{"formula": "ordered TaSi0.75Ge0.25", "sg": "Pmmm", "xc": "PBE", "mean atomic volume [Å³ per atom]": 16}
{"formula": "Zn2SeS", "sg": "P3m1", "case": "2 + 2 superlattice", "xc": "Stillinger-Weber (force field)", "mean atomic volume [Å³ per atom]": 21}